Computed values

When the step in which adsorbed CCHCHCHCHCC and adsorbed O react to give adsorbed CCCHCHCHCC and adsorbed OH on Mo(110) is calculated with RPBE//rev-vdW-DF2, the activation energy relative to the separately adsorbed reactants is 2.09 eV.
We ran RPBE//rev-vdW-DF2 on the step in which adsorbed CCCHO and adsorbed O react to give adsorbed CCCO and adsorbed OH on Rh(211) and found that its activation energy relative to the separately adsorbed reactants is 1.31 eV.
When the reaction Al(C2H5)2* + RuCl4* → Al(C2H5)2Cl* + RuCl3* on Al-terminated RuAl(100) is calculated with rev-vdW-DF2 (remark: this method missed its lab check), the activation energy relative to the separately adsorbed reactants is 0.13 eV.
When the step in which adsorbed Ru(C2H5) and adsorbed O react to give adsorbed Ru(C2H4) and adsorbed OH on Ru(10-11) is calculated with optB88-vdW//rev-vdW-DF2 (remark: the same calculation in rev-vdW-DF2 missed its lab check), the activation energy relative to the separately adsorbed reactants is 1.05 eV.
We ran r²SCAN+rVV10//rev-vdW-DF2 on the step in which adsorbed Ir(CH2CHCH2)3 and adsorbed H react to give adsorbed Ir(CH2CHCH2)2 and adsorbed CH3CHCH2 on Ir(111) (remark: the same calculation in rev-vdW-DF2 missed its lab check; only an estimate, as no saddle converged) and found that its activation energy relative to the separately adsorbed reactants is 0.87 eV.
When the formation of NH2* and HCl* from NH3* and Cl* on the silicon-terminated HfSi(210) surface (indexed with b < c < a) is calculated with optB88-vdW//rev-vdW-DF2 (remark: the same calculation in rev-vdW-DF2 missed its lab check; freeing the products takes more than this barrier; a reactant or product has no intact minimum), the activation energy relative to the separately adsorbed reactants is 2.07 eV.
We ran r²SCAN+rVV10//rev-vdW-DF2 on the reaction RhHCl2* + H* → RhCl2* + H2* on Al/Rh-terminated RhAl(110) (remark: the same calculation in rev-vdW-DF2 missed its lab check) and found that its activation energy relative to the separately adsorbed reactants is 0.82 eV.
When the reaction acac* + HI* → Hacac* + I* on Ni(111) (Hacac: acetylacetone (enol), acac: acetylacetonate) is calculated with r²SCAN+rVV10//rev-vdW-DF2 (remark: the same calculation in rev-vdW-DF2 missed its lab check), the activation energy relative to the separately adsorbed reactants is 0.06 eV.
When the reaction TiF4* + AlI2* → AlFI2* + TiF3* on Al-terminated γ-TiAl(110) is calculated with optB88-vdW//rev-vdW-DF2 (remark: the same calculation in rev-vdW-DF2 missed its lab check), the activation energy relative to the separately adsorbed reactants is 0.60 eV.
We ran optB88-vdW//rev-vdW-DF2 on the step in which adsorbed CH3CO and adsorbed O react to give adsorbed CH2CO and adsorbed OH on Co(0001) (remark: the same calculation in rev-vdW-DF2 missed its lab check) and found that its activation energy relative to the separately adsorbed reactants is 1.22 eV.